r2SCAN+rVV10 with HSE06 band edges predicts that SrTiN2(001) on Bi2SiO5(100) has a ΔEv (film relative to the substrate) of 1.71 eV and a ΔEc (film relative to the substrate) of -0.113 eV.